When hexagonal WOs3 in P63/mmc is calculated with r²SCAN, the wavelength of the dip in reflectivity is 600 nm and the dip reflectance is 48 %.
When orthorhombic Nb3BAs in Cmcm is calculated with r²SCAN, the number of electrons in occupied 4p states per As atom is 3.5 and the normalized first moment of the occupied As 4p projected density of states about E_F is -4.83 eV.
We ran HSE on monoclinic Li2BaThBr8 in P2/m and found that its calculated min. direct gap is 4.66 eV, its calculated band gap including spin-orbit coupling is 4.58 eV and its calculated E_g^dir (with SOC) is 4.58 eV.
When orthorhombic Sc2PtP in Amm2 is calculated with r²SCAN, the CIELAB lightness L* is 74, the CIE a* is -1, the colour coordinate b* is -4 and the C*_ab is 4.
When monoclinic barium thiocyanate (Ba(SCN)2) in C2/c is calculated with r2SCAN shifted to the HSE06 gap, the photon energy hν at the 1 per micron onset of direct absorption is 5.19 eV, the calculated absorption onset relative to the band gap is 0.07 eV, the photon energy hν at the 10 per micron onset of direct absorption is 5.41 eV, the α at 589 nm (direct transitions only) is 0.00 per μm and the ideal solar cell efficiency for a 0.5 μm thick absorber with direct absorption only is 0.0 %.
When tetragonal CaNi2SiP in I4mm is calculated with r²SCAN, the K_0 is 122 GPa.
When LiBaGdO3 in Cmcm is calculated with HSE, the calculated energy band gap is 4.4 eV.
When monoclinic Zr2TiTe4 in C2/m is calculated with r2SCAN+rVV10, the shear modulus μ is 35.9 GPa, the Young's modulus E is 89.6 GPa, the Poisson's ratio is 0.25, the mass per unit volume is 6.66 g/cm^3, the bulk modulus (K) is 58.7 GPa and the A_U is 1.2.
When ω-hafnium is calculated with r²SCAN, the maximum ρλ over the transport axes is 18.5 ×10⁻¹⁶ Ω m².
We ran r²SCAN on tetragonal Y2Rh3ZnSi4 in P-4m2 and found that its DOS at the Fermi level is 0.47 per eV per atom.
When C10H12CuN2O8S2 in P21/c is calculated with r2SCAN+rVV10 shifted to the HSE06 gap, the long-wavelength refractive index is 1.67, the high-frequency dielectric constant is 2.78, the real refractive index (589 nm) is 1.69, the static electronic birefringence is 0.156, the birefringence Δn at 589 nm is 0.167 and the ν_d is 47.
We ran r²SCAN on tetragonal Sr2ScPt4Sn3 in P-4m2 and found that its CIELAB lightness L* is 74, its CIE a* is -4, its colour coordinate b* is 4 and its C*_ab is 6.
We ran r2SCAN+rVV10 on rhombohedral BaRh2Sb in R-3m and found that its K_0 is 73 GPa.
We ran r²SCAN on tetragonal ordered SrPt2Sn1.5Si0.5 in P-4m2 and found that its imaginary part of the dielectric constant due to interband transitions at 3 eV is 6.0 and its imaginary part of the dielectric constant due to interband transitions at 5 eV is 6.4.
We ran r²SCAN on cubic CaCu7O12 in Im-3 and found that its stiffness coefficient c11 is 299 GPa, its stiffness coefficient c12 is 147 GPa and its stiffness coefficient c44 is 79.1 GPa.
We ran HSE on tetragonal YbOsSi in P4/nmm and found that its calculated energy band gap is 0.0 eV.
When orthorhombic CuClF in Pmmn is calculated with HSE, the calculated min. direct gap is 3.26 eV.
When monoclinic Pd4Ag3Zn2 in C2/m is calculated with r²SCAN, the unscreened Drude plasma energy is 6.40 eV, the unscreened plasma energy (minimum over polarisation directions) is 5.60 eV, the −ε′/ε″ (633 nm) is 0.45, the opaque-surface solar absorptance α_sol is 33 %, the daylight transmission at 10 nm thickness is 32 % and the spectral width of the hyperbolic regime is 0.00 eV.
We ran r²SCAN on Ca8RhAg2 in C2/m and found that its DOS at the Fermi level is 0.76 per eV per atom.
We ran HSE on Sr4AlRuO8 in Cmmm and found that its calculated energy band gap is 2.5 eV.
When tetragonal VRu2Rh in P4/mmm is calculated with r²SCAN, the real part of the dielectric function at 633 nm is -6.6 and the imaginary part of the dielectric function at 633 nm is 53.
When the 99Ru Mössbauer resonance in C14 Laves phase ZrRu2 is calculated with r²SCAN, the site-averaged isomer shift δ_IS (rel. to Ru metal) is 0.17 mm/s.
When orthorhombic Ni5ZnAl2 in Cmmm is calculated with r²SCAN, the shortest Ni–Zn bond length is 2.42 Å, the shortest Ni–Al bond length is 2.44 Å and the shortest Ni–Ni bond length is 2.48 Å.
We ran r²SCAN on tetragonal Ga2Al2Sn in P4/mbm and found that its imaginary part of the dielectric constant due to interband transitions at 0.5 eV is 317, its imaginary part of the dielectric constant due to interband transitions at 0.75 eV is 214, its imaginary part of the dielectric constant due to interband transitions at 1 eV is 118, its imaginary part of the dielectric constant due to interband transitions at 1.25 eV is 68, its imaginary part of the dielectric constant due to interband transitions at 1.5 eV is 41 and its imaginary part of the dielectric constant due to interband transitions at 2 eV is 16.
When monoclinic Cs3ErY2Te6 in C2/m is calculated with r2SCAN+rVV10, the heat of formation is -1.7 eV per atom.
When orthorhombic SrCoSn2 in Cmcm is calculated with r²SCAN, the shortest Co–Sn bond length is 2.66 Å and the shortest Sr–Co bond length is 3.26 Å.
When triclinic TlPuO3(SeO3) in P1 is calculated with r2SCAN+U, the average Bader volume per Tl atom is 31.5 Å^3, the average Bader volume per Pu atom is 14.4 Å^3, the average Bader volume per Se atom is 16.2 Å^3 and the average Bader volume per O atom is 17.1 Å^3.
We ran r²SCAN on rhombohedral La6RhIr2Pd in R3 and found that its unscreened Drude plasma energy is 2.28 eV, its energy of the lowest plasmon mode is 10.59 eV, its opaque-surface solar absorptance α_sol is 48 %, its daylight transmission at 10 nm thickness is 31 %, its spectral width of the hyperbolic regime is 0.00 eV and its average interband contribution to Im(ε) in the 800–2500 nm range is 33.
When tetragonal NdFeSi in P4/nmm is calculated with r²SCAN, the stiffness coefficient c11 is 142 GPa, the stiffness coefficient c12 is 38.2 GPa, the stiffness coefficient c13 is 61.6 GPa, the stiffness coefficient c33 is 102 GPa, the stiffness coefficient c44 is 33.4 GPa and the stiffness coefficient c66 is 67.5 GPa.
We ran r2SCAN+U on Cs2RbCrO4 in C2 and found that its electron effective mass m_e* at 5° from c is 5.0 m0, its electron effective mass along b is 12 m0 and its m_e* (5° from a*) is 38 m0.
We ran r²SCAN on La3CoSiS7 in P63 and found that its shear modulus μ is 33.1 GPa, its Young's modulus E is 85.4 GPa, its Poisson's ratio is 0.29, its mass per unit volume is 4.54 g/cm^3, its bulk modulus (K) is 67.2 GPa and its A_U is 0.07.
We ran r²SCAN on orthorhombic NdRh3Si2 in Imma and found that its average Bader volume per Nd atom is 18.6 Å^3, its average Bader volume per Rh atom is 18.3 Å^3 and its average Bader volume per Si atom is 11.7 Å^3.